First-principles data

UTi2Ta2N5 (No. 166) by DFT-r2SCAN => maximum local moment m_max 1.73 μB, μ_0M_s 0.00 T, magnitude of the spin polarisation P at the Fermi energy 0.0 %, energy of the lowest non-ferromagnetic order relative to the ferromagnetic state -10 meV per magnetic atom
Fe2GaB2 (No. 65) by DFT-r2SCAN => maximum local moment m_max 1.57 μB, μ_0M_s 0.77 T, magnitude of the spin polarisation P at the Fermi energy 39 %, energy of the lowest non-ferromagnetic order relative to the ferromagnetic state 6 meV per magnetic atom
MnRuO3 (R-3) by DFT-HSE06 => maximum local moment m_max 4.04 μB, μ_0M_s 0.64 T, energy of the lowest non-ferromagnetic order relative to the ferromagnetic state 15 meV per magnetic atom
Gd2GeWO8 (I-4) by DFT-r2SCAN => maximum local moment m_max 6.89 μB, μ_0M_s 0.00 T, energy of the lowest non-ferromagnetic order relative to the ferromagnetic state -1 meV per magnetic atom
SrFe2S3 (No. 6) by DFT-r2SCAN => maximum local moment m_max 3.10 μB, μ_0M_s 0.00 T, energy of the lowest non-ferromagnetic order relative to the ferromagnetic state -191 meV per magnetic atom
GdV(BO3)2 (No. 148) by DFT-r2SCAN => maximum local moment m_max 6.87 μB, μ_0M_s 0.00 T, energy of the lowest non-ferromagnetic order relative to the ferromagnetic state -1 meV per magnetic atom
MnCoPt2 (P4/mmm) by r2SCAN+rVV10 => maximum local moment m_max 3.91 μB, μ_0M_s 0.00 T, magnitude of the spin polarisation P at the Fermi energy 0.0 %, energy of the lowest non-ferromagnetic order relative to the ferromagnetic state -98 meV per magnetic atom
Li3CrTcO5 (No. 1) by r2SCAN+rVV10 => maximum local moment m_max 2.31 μB, μ_0M_s 0.00 T, energy of the lowest non-ferromagnetic order relative to the ferromagnetic state -155 meV per magnetic atom